compound & symmetry & measured & theory & result \\
\hline
CaIn2P2 & R-3m & - & r2SCAN meta-GGA & formation energy -0.8 eV/atom \\
Mg$_2$NiH$_4$ (magnesium nickel hydride) & I-42m, #121 & Mg2NiH4 (C2/c): density = 2.72 g/cm³ & r²SCAN+rVV10 & density 2.71 g/cm³; energy above competing phases 42 meV/atom; cohesive energy 2.81 eV/atom \\